Simulation summary

We ran r²SCAN on orthorhombic Ti3SiC (space group Pnma, orthorhombic) and found that its unscreened plasma frequency is 3.41 eV, its Fermi velocity vF (rms) is 3.32 ×10⁵ m/s, its ρ0λ product is 14.7 ×10⁻¹⁶ Ω m², its plasma frequency along the direction where it is lowest is 1.82 eV, its highest plasma frequency ωp in any direction is 5.16 eV and its ρλ product along the best axis is 6.73 ×10⁻¹⁶ Ω m². When orthorhombic Ba5GeBi2 (space group Pnma, orthorhombic) is calculated with r2SCAN shifted to the HSE06 gap + spin-orbit coupling, the calculated absorption threshold measured from the band-gap energy is 0.13 eV, the energy at which direct absorption first reaches 10 per micrometre is 1.14 eV, the direct optical absorption coefficient α at λ = 589 nm is 42 per μm and the photovoltaic efficiency limit of a 0.5 μm film from direct optical transitions is 15.9 %. We ran r²SCAN on hexagonal Y-Ti compound YTi5 (space group P-62m, hexagonal) and found that its average atomic basin volume of yttrium from Bader analysis is 17.5 Å³ and its average atomic basin volume of titanium from Bader analysis is 20.1 Å³. When orthorhombic lanthanum iridium gold nitride (La5IrAu2N) (space group Cmc21, orthorhombic) is calculated with r²SCAN, the dNN(La–N) is 2.25 Å, the dNN(La–Ir) is 2.77 Å and the dNN(La–Au) is 3.15 Å. When orthorhombic ordered SnSe0.75S0.25 (space group Pmn21, orthorhombic) is calculated with r2SCAN+rVV10 shifted to the HSE06 gap, the long-wavelength refractive index is 4.93, the electronic contribution to the dielectric constant is 24.3, the n(589 nm) is 5.11, the optical birefringence (λ → ∞) is 0.687, the birefringence Δn at 589 nm is 0.807 and the energy at which direct absorption first reaches 1 per micrometre is 0.65 eV. When RbMnP3O9 (space group R3) is calculated with r2SCAN+U, the electron effective mass is 0.55 mₑ. When BaAgP (space group I41md) is calculated with r2SCAN + spin-orbit coupling, the spin splitting ΔEVB is 5 meV, the conduction-electron spin splitting is 0.00 meV and the spin-splitting coefficient α for conduction electrons is 0.10 eV Å. We ran r2SCAN shifted to the HSE06 gap on monoclinic zinc orthoarsenate (Zn3(AsO4)2) (space group P21/c, monoclinic) and found that its energy at which direct absorption first reaches 1 per micrometre is 4.69 eV, its calculated absorption threshold measured from the band-gap energy is 0.53 eV, its energy at which direct absorption first reaches 10 per micrometre is 5.54 eV, its direct optical absorption coefficient α at λ = 589 nm is 0.00 per μm and its photovoltaic efficiency limit of a 0.5 μm film from direct optical transitions is 0.0 %.